First-principles data

formula, space group, case, method, remark, result
rhombohedral Bi2Se3, -, "substitutional Pb on the Bi site, Δμi = 0 for all elements, relative to the elemental phases", r2SCAN+rVV10 with HSE06 band edges, not checked against measurements, formation energy (EF = Eg/2) -0.03 eV; equilibrium charge state for a mid-gap Fermi level -1 e
In4AsP3, "P-43m, no. 215", "Li in an interstitial position, ordered structure, atoms exchanged with the bulk elements", r2SCAN+rVV10 with HSE06 band edges, a lower state may be missing; not checked against measurements, formation energy (EF = Eg/2) -1.00 eV; equilibrium charge state for a mid-gap Fermi level 1 e
cubic BAs, F-43m, "interstitial K, with the pure elements as reservoirs", r2SCAN with HSE06 band edges, a lower state may be missing; not checked against measurements, formation energy (EF = Eg/2) 9.29 eV; equilibrium charge state for a mid-gap Fermi level 1 e
ferroelectric NbLiO3, -, "substitutional Gd on the Nb site, Δμi = 0 for all elements, relative to the elemental phases", HSE, a hybrid suits this metal reservoir poorly; the guest's 4f shell is frozen; not checked against measurements, formation energy (EF = Eg/2) 1.60 eV; equilibrium charge state for a mid-gap Fermi level -2 e; formation energy at the VBM for charge state +4 -2.03 eV; formation energy at the VBM for charge state +2 0.88 eV; formation energy at the VBM for charge state -2 6.74 eV